crystal; symmetry; system; theory; remark; result
wolframite-type scandium tantalate; No. 13; -; HSEsol; -; calculated direct band gap 5.688 eV
orthorhombic TaW; No. 65; under biaxial strain of -3.6% in the (100) plane, other dimensions fixed; GGA-PBEsol; -; calculated band-gap energy 0.0 eV
tetragonal InGa₂P₃; No. 119; -; HSE; -; calculated band-gap energy 2.2 eV
orthorhombic VTiGe₂; No. 65; lattice parameters set to HfTiGe₂ values; GGA-PBE; -; "mean nearest-neighbour distance 2.675 Å; ⟨d⟩ from the V site to its 12 NNs 2.932 Å"
Cd3HgS3Se; Pm; +3% uniaxial strain along [001]; GGA-PBEsol; doubtful: the gap is so narrow that the bands may be inverted; hole effective mass (harmonic mean over directions) 0.123 m_0
monoclinic GeSn₂N₄; No. 11; -; AM05; doubtful: it includes the strain energy of another functional's geometry; heat of formation 0.1 eV/atom
monoclinic Ge₂Si₃O₁₀; No. 5; -; r²SCAN; -; "lattice parameter a 10.50 Å; unit cell dimension b 12.31 Å; c lattice constant 7.364 Å; crystal density 1.907 g/cm3; mean nearest-neighbour distance 1.639 Å; conventional unit cell angle β 134.5 degrees"
demicheleite-(Br) (bismuth sulfobromide); No. 62; under biaxial strain of -4.5% in the (100) plane, other dimensions fixed; PBE+D3; -; "strain energy 32.52 meV/atom; average of the two in-plane principal stresses (tension taken as positive) -4.753 GPa"
Pt3Zn3Ga2; Pmm2; -; GGA-PBE; -; heat of formation -0.4 eV/atom
rhombohedral scandium oxide; No. 160; -; GGA-PBE; -; hole effective mass (harmonic mean over directions) 0.953 m_0
trigonal GaAl₂As₃; No. 156; -; PET-OMat-S (machine-learned potential); -; "Voigt–Reuss–Hill shear modulus 39.94 GPa; Young's modulus E in the Hill approximation 99.21 GPa"
TiMoN2; P-3m1; -; SevenNet-l3i5 (machine-learned potential); without LO-TO splitting; highest-frequency Γ mode without LO–TO splitting 571 1/cm